1. thermal ALD of MoSi2 on Si-terminated hexagonal MoSi2(10-11) from Mo(CO)6, then Si2H6, doses: 10 Pa for 2 s then 100 Pa for 10 s, with 5 s purges: a mean-field microkinetic model on optB88-vdW//rev-vdW-DF2 (worse than guessing on published processes) (remark: this model missed its lab check; the model has no sink for the precursor's carbon, so any that stays limits growth; no growth of MoSi2; that may be false, as this functional puts deposition too far uphill) net Mo GPC at 400 °C 0.00 atoms/nm², net Si GPC at 400 °C 0.00 atoms/nm²
2. thermal atomic layer deposition of Mo on Mo(321) using Mo(C6H6)2, O3 and H2, pulsed in that order, doses: 10 Pa for 2 s then 100 Pa for 10 s then 100 Pa for 10 s, with 5 s purges: a mean-field microkinetic model on RPBE//rev-vdW-DF2 (worse than guessing on published processes) (remark: this model missed its lab check; every site acts as a step edge in the model; the precursor already loosens a ligand as it lands; the model has no sink for the precursor's carbon, so any that stays limits growth; saturation is unsure, as dense layers rebuild the surface; self-limited growth) net Mo GPC at 400 °C 3.8 atoms/nm²